DFT results

Q: What does DFT (r2SCAN) give for Ba2SrAlO4F (P4/nmm)?
A: The mass density is 4.79 g/cm3, the energy relative to competing phases is 160 meV/atom and the cohesive energy per atom is 5.58 eV per atom.

Task: estimate the r2SCANh result for BaCrS2 (P4/nmm).
Answer: total magnetic moment per atom 0.00 Bohr magnetons per atom

When Ni2B (I4/mcm) is measured, the density is 8.05 g/cm³ (tetragonal, theoretical density).
Task: estimate the DFT (r2SCAN) result for dinickel boride (I4/mcm).
Answer: mass density 8.32 g/cm3, energy relative to competing phases -20 meV/atom, cohesive energy per atom 5.45 eV per atom and DOS at EF 0.57 per eV per atom

Task: estimate the r2SCAN+U result for ferric fluoride (P-31c).
Answer: total magnetic moment per atom 0.00 Bohr magnetons per atom

Task: estimate the DFT (r2SCAN) result for MnBe (Pm-3m).
Answer: ε_misfit on Si(111) (best match with symmetry retained) 0.2 %, MCIA on the silicon (111) substrate for mismatch up to 2% 13 Å², in-plane strain for the best simple symmetry-conserving match to the silicon (111) substrate 0.2 % and in-plane strain for the best simple epitaxial match to the silicon (111) substrate 0.2 %

Q: What does r2SCAN+U give for CrVO3 (R3m)?
A: The maximum atomic magnetic moment μ_max is 2.61 μB, the Js is 1.12 T, the absolute spin polarisation at the Fermi level is 92 % and the lowest energy among non-FM spin configurations, referenced to FM is 6 meV per magnetic atom.

Task: estimate the DFT (r2SCAN) result for NdCrAsO (P4/nmm) (remark: 4f moments left out).
Answer: total magnetic moment per atom 0.00 Bohr magnetons per atom

Task: estimate the DFT (r2SCAN) result for Y2Mn2GeSi (P4mm).
Answer: mass density 5.46 g/cm3, cohesive energy per atom 4.57 eV per atom and DOS at EF 0.31 per eV per atom